First-principles data

According to MACE-MPA-0 (machine-learned potential), trigonal BaNbSb2O8 (space group P-3m1) has an enthalpy of formation of -1.97 eV per atom.
According to r2SCAN, monoclinic Sc4AgZn2Al (space group C2) has a density of states within about 0.4 eV of the Fermi energy of 0.697 states/eV per atom and a relative energy E_rel (reference: R-3m ordering) of 0.822 meV atom⁻¹.
According to HSE06+D3, triclinic C16H24Cl2N2O4 (space group P-1) (+2% biaxial strain in the (001) plane, other dimensions held) has a calculated electronic band gap of 2.59 eV.
At the r²SCAN+SOC level, orthorhombic Mg5Ag6In (space group Immm) shows a density of states within about 0.4 eV of the Fermi energy of 0.252 states/eV per atom.
According to PBEsol+D3(BJ), C2N2Te3 (space group Pnma) has an electron effective mass of 0.60 m_e.
According to PBEsol, trigonal CsGeO6Cl (space group P312) (+1.6% uniaxial strain along [11-20], other dimensions held) (remark: doubtful) has a harmonic average of the effective mass of holes over crystal directions of 5.830 m_e.
According to PBEsol, triclinic MgCu2SiSSe3 (space group P1) (P1 order with 50% unlike pairs) has an enthalpy of formation of -0.56 eV per atom.
At the r2SCAN level, CsLi2Br3 (space group P-4m2) (remark: doubtful) shows a harmonic average of the effective mass of holes over crystal directions of 1.798 m_e.